intermetallic Y3Co2Ga (#123), -0.75% biaxial strain in the (001) plane
functional: PBEsol+DMFT
largest persistent d-electron local moment in the paramagnet: 0.590 Bohr magnetons
largest equal-time local magnetic moment of any d shell: 1.534 Bohr magnetons
mass enhancement m*/m: 2.161

Hg3SSeTe (#44)
functional: MVS
average electron effective mass: 0.06 m_e